DFT results

Task: estimate the r²SCAN result for MoSiGe [I4mm].
Answer: electronic DOS in a window of about ±0.4 eV centered on the Fermi energy 0.132 states/eV per atom

Q: What does PBEsol give for Ti3Nb2CN4 [C2/m]?
A: The formation energy from the elements is -1.51 eV per atom.